Simulation summary

formula, system, method, remark, "migration barrier in the easiest direction minus the bulk's, plus the segregation energy [eV]"
diffusion of the Si vacancy along the coincidence interface of Si-terminated CoSi2(111) with Si-terminated 3C-SiC(111), "9:13 supercell match, relative rotation 13.9°, with the strain (1.5% and 1.5%) applied to SiC", PBEsol, the same calculation in r2SCAN missed its lab check; an idealized interface, -0.98